compound, system, functional, scandium-chlorine distance in the activated complex (bond being broken) [Å], TS imaginary mode frequency with a frozen slab (absolute value) [cm^-1], net adsorbate charge at the transition state from Bader analysis [e], ZPE difference between transition state and initial state [eV]
the reaction ScCl3* → ScCl2* + Cl* on Al/Sc-terminated Al3Sc(111) precovered with 10.3 Sc per nm², 1.16 nm² cell, rev-vdW-DF2, 3.19, 90, -1.58, -0.01